Simulation summary

1. BiInTe3 (space group P21/m), Mo on In's site: the study of a defect in HSE06 (with r2SCAN+rVV10's lattice and size correction) deepest defect level from the nearest band edge (HSE06) 0.29 eV
2. monoclinic Ga3AlN4 (space group Pm), O on the N site (O_{N}): a hydrogen-like model (on r2SCAN's band mass) (remark: a hydrogen-like estimate) deepest defect level from the nearest band edge (HSE06) 0.04 eV, dopant donor ionisation energy from the conduction-band edge calculated with HSE06 0.04 eV
3. MgZnSeS (space group P3m1), Cl on S's site: a hydrogen-like model (on r2SCAN's band mass) (remark: a hydrogen-like estimate) deepest defect level from the nearest band edge (HSE06) 0.04 eV, HSE06 depth of the Cl donor level below the CBM 0.04 eV
4. ilmenite NaBiO3, H interstitial (H_{i}): the study of a defect in HSE06 (with r2SCAN+rVV10's lattice and size correction) deepest defect level from the nearest band edge (HSE06) 0.04 eV, depth of the hydrogen interstitial donor level below the conduction band edge, from HSE06 0.04 eV, HSE06 formation energy of H_i⁺ at the VBM (H2 gas reference) -2.68 eV
5. 4H-Ge, substitutional P impurity (P_{Ge}): a hydrogen-like model (on r2SCAN's band mass) (remark: a hydrogen-like estimate) deepest defect level from the nearest band edge (HSE06) 0.01 eV, HSE06 depth of the P donor level below the CBM 0.01 eV
6. trigonal MgCd7O8 (space group P3m1), Bi on the Mg site (Bi_{Mg}): the study of a defect in HSE06 (in r2SCAN's lattice) deepest defect level from the nearest band edge (HSE06) 0.39 eV
7. monoclinic Mg2CdSe3 (space group Cc), Br on the Se site (Br_{Se}): a hydrogen-like model (on r2SCAN+rVV10's band mass) (remark: a hydrogen-like estimate) deepest defect level from the nearest band edge (HSE06) 0.05 eV, dopant donor ionisation energy from the conduction-band edge calculated with HSE06 0.05 eV
8. orthorhombic AlNbBr8 (space group Cmcm), Si on the Al site (Si_{Al}): the study of a defect in HSE06 (with r2SCAN+rVV10's lattice and size correction) deepest defect level from the nearest band edge (HSE06) 0.76 eV, dopant donor ionisation energy from the conduction-band edge calculated with HSE06 0.76 eV
9. monoclinic Rb2U2O7 (space group P21/c), F on the O site (F_{O}): the study of a defect in HSE06 (on r2SCAN's structures) deepest defect level from the nearest band edge (HSE06) 1.47 eV, dopant donor ionisation energy from the conduction-band edge calculated with HSE06 1.47 eV
10. monoclinic Ag2ZnIn2S5 (space group Cm), Co interstitial (Co_{i}): the study of a defect in HSE06 (with r2SCAN's lattice and size correction) deepest defect level from the nearest band edge (HSE06) 0.47 eV
11. InP, Sn on the In site (Sn_{In}): a hydrogen-like model (on r2SCAN+rVV10's band mass) (remark: a hydrogen-like estimate) deepest defect level from the nearest band edge (HSE06) 0.01 eV, HSE06 depth of the Sn donor level below the CBM 0.01 eV
12. rhombohedral Bi2SnS4 (space group R-3m), Br on the S site (Br_{S}): a hydrogen-like model (on r2SCAN+rVV10's band mass) (remark: a hydrogen-like estimate) deepest defect level from the nearest band edge (HSE06) 0.00 eV, HSE06 depth of the Br donor level below the CBM 0.00 eV
13. rhombohedral Ba4ZrO6 (space group R-3c), F on the O site (F_{O}): the study of a defect in HSE06 (with r2SCAN's lattice and size correction) deepest defect level from the nearest band edge (HSE06) 0.35 eV, dopant donor ionisation energy from the conduction-band edge calculated with HSE06 0.35 eV
14. tetragonal In2GeSe (space group I-42d), As on the Ge site (As_{Ge}): a hydrogen-like model (on r2SCAN's band mass) (remark: a hydrogen-like estimate) deepest defect level from the nearest band edge (HSE06) 0.00 eV, HSE06 depth of the As donor level below the CBM 0.00 eV
15. pyrochlore Cd2Ta2O7, F on the O site (F_{O}): a hydrogen-like model (on r2SCAN's band mass) (remark: a hydrogen-like estimate) deepest defect level from the nearest band edge (HSE06) 0.00 eV, dopant donor ionisation energy from the conduction-band edge calculated with HSE06 0.00 eV
16. orthorhombic InF (space group Pbcm), Ga interstitial (Ga_{i}): the study of a defect in HSE06 (with r2SCAN+rVV10's lattice and size correction) deepest defect level from the nearest band edge (HSE06) 0.37 eV